Calculated properties

In the lab, bulk CoPt (phase not stated) shows a band gap of 0 eV (metallic, no gap). HSE06 predicts that a (001)-oriented surface of tetragonal CoPt (No. 141) (9.4 Å slab) has a calculated E_gap of 0.0 eV.

HSE06 gives a (001)-oriented surface of orthorhombic Mg2PtSr (No. 63) (16.2 Å slab) a calculated E_gap of 0.0 eV.

HSE06 gives a (100)-oriented surface of monoclinic Pd5Pt (No. 12) (6.7 Å slab) a calculated E_gap of 0.0 eV.

r2SCAN predicts that La5NO2SeS3 (Cm) has a calculated E_gap of 1.7 eV.

When SrRuO3 (phase not stated) is measured, the band gap is 0 eV (metallic, no gap). HSE06 predicts that cubic monostrontium ruthenate (No. 221) has a calculated E_gap of 0.0 eV.

rev-vdW-DF2 gives orthorhombic OTeZr (No. 36) a calculated E_gap of 0.0 eV.

TM gives a (100) thin film of B2Ta2W (around 12 Å in thickness, indices relative to the ordered structure's axes) a calculated E_gap of 0.0 eV.

HSE06 predicts that a (110)-oriented surface of orthorhombic Zn3Zr2 (No. 43) (7.7 Å slab) has a calculated E_gap of 0.0 eV.

PBEsol predicts that a (100)-oriented surface of monoclinic Co4MnNi8 (No. 12) (11.7 Å slab) has a calculated E_gap of 0.0 eV.

HSE06+D3(BJ) predicts that a 2D form of monoclinic PdSe6WZr (No. 8) (1 monolayer) has a calculated E_gap of 0.0 eV.

HISS+SOC predicts that a (010)-oriented surface of monoclinic ordered Mg0.4Cd0.6S0.2Te0.8 (No. 8) (4.5 Å slab) has a calculated E_gap of 3.4 eV.

HSE06 predicts that a (11-20)-oriented surface of trigonal Cl6CsInZn (No. 149) (12.9 Å slab) has a calculated E_gap of 4.9 eV.

r2SCAN+SOC predicts that a (110)-oriented surface of tetragonal Te4Ti (No. 124) (18.2 Å slab) has a calculated E_gap of 0.0 eV.

LDA gives a (0001) thin film of Co3Cr (thickness ≈ 8 Å) (remark: doubtful) a calculated E_gap of 0.0 eV.

BEEF-vdW predicts that a (001)-oriented surface of tetragonal SnTi2 (No. 139) (4.5 Å slab) has a calculated E_gap of 0.0 eV.

SCAN+rVV10 predicts that a 2D form of monoclinic ordered Hf0.5Ti0.5S2 (No. 12) (1 monolayer) has a calculated E_gap of 0.7 eV.

r2SCAN gives the (11-20) surface of LaAu4AgGa2 (R-3m) (11.1 Å film) a calculated E_gap of 0.0 eV.

HSE06 gives monoclinic Pd2RuSc4Zn (No. 12) a calculated E_gap of 0.0 eV.

HSE06+D3(BJ) gives monoclinic ordered GaSe0.5S0.5 (No. 10) a calculated E_gap of 2.1 eV.

HISS gives monoclinic Al3Ba2Cu6Eu (No. 12) a calculated E_gap of 0.0 eV.

OFR2 gives a (101)-oriented surface of tetragonal Nb3Ti4 (No. 139) (9.7 Å slab) a calculated E_gap of 0.0 eV.

HSE06 gives a (100)-oriented surface of tetragonal NbO5V (No. 129) (6.8 Å slab) a calculated E_gap of 4.1 eV.

HSE06 predicts that Ru2Te3 (R-3) has a calculated E_gap of 0.0 eV.

HSE06 predicts that ZrTiNi2Ge2 (P-4m2) has a calculated E_gap of 0.8 eV.

r2SCAN0 gives monoclinic AlAsGa3N2P (No. 6) a calculated E_gap of 1.5 eV.

HSE06 gives a (110)-oriented surface of orthorhombic SSnTe (No. 74) (8.3 Å slab) a calculated E_gap of 0.8 eV.

LDA gives orthorhombic Bi3La4Mg4O2Sb (No. 38) a calculated E_gap of 0.0 eV.

HSE06 gives a (110)-oriented surface of orthorhombic Ge3Si2Sn (No. 36) (7.9 Å film with H-terminated surfaces) a calculated E_gap of 2.0 eV.

HSE06+D3 gives a 2D form of rhombohedral SbSe3Si (No. 148) (2 monolayers) a calculated E_gap of 1.5 eV.

HSE03 predicts that a (001)-oriented surface of orthorhombic FeGeNb (No. 62) (10.5 Å slab) has a calculated E_gap of 0.0 eV.

PBEsol gives a (100)-oriented surface of tetragonal ordered Mg0.2Cd0.4Hg0.4Se (No. 119) (8.6 Å slab) a calculated E_gap of 1.0 eV.

PBEsol predicts that a (11-20)-oriented surface of rhombohedral AuClCsRb (No. 160) (14.4 Å slab) has a calculated E_gap of 2.7 eV.